First-principles data

| Compound | Case | Theory | Remark | Absolute IR intensity A per cell (E-field perpendicular to the surface) [km/mol] |
|---|---|---|---|---|
| OH-terminated α-cristobalite SiO<sub>2</sub>(101) with 4.9 single Si-OH groups per nm² | band of the torsion of OH bonded to Mo (mixed with the bend of OH bonded to Mo; the higher in wavenumber of 2 such; one mode per cell) at the reacting site after the step O-MoCl3(OH)* + H2O → O-MoCl2(OH)2* + HCl (earlier: MoCl5 binds at O-H and loses Cl as HCl, then H2O replaces the grafted group's Cl with OH, releasing HCl), 1.6 nm² cell | r2SCAN+rVV10 | not checked against measurements; the product may have lower forms; less sure, as it couples to atoms that were held | 65 |